First-principles data

[DFT-PBEsol] L21 Fe2CrGa (space group Fm-3m), (110) surface: surface energy = 2.4 J/m2
[r2SCAN+rVV10] HgSe (space group Pnma), (010) surface: surface energy = 0.2 J/m2